Simulation summary

At the r2SCAN level, BaBe2N2 (I4/mcm) shows a Debye mean of the sound speeds of 3.99 km/s, a highest sound speed in any direction of 8.53 km/s, a lowest sound speed in any direction of 2.96 km/s, an acoustic impedance of a polycrystal of 29.3 MRayl and a least lattice thermal conductivity at 300 K by Cahill's model of 1.15 W/(m K). According to r2SCAN+rVV10, the (101) surface of Sc2SbS (Pnma) has a surface energy of 1.13 J/m2. According to r2SCAN, CaTh4As5 (Immm) has a bulk modulus of 91 GPa. At the Boltzmann equation in r2SCAN level, KAsTeO6 (P312) shows a share of the lattice thermal conductivity that is tunnelling between modes at 300 K by the Boltzmann equation in r2SCAN of 1.98 %, a ratio of the best direction's lattice thermal conductivity to the worst's at 300 K by the Boltzmann equation in r2SCAN of 7.36, a lattice thermal conductivity in its worst direction at 300 K by the Boltzmann equation in r2SCAN of 1.53 W/(m K), a mean width of the phonons, as a share of their frequency, at 300 K by the Boltzmann equation in r2SCAN of 1.25 % and a mean lattice thermal conductivity in r2SCAN at 300 K of 8.03 W/(m K).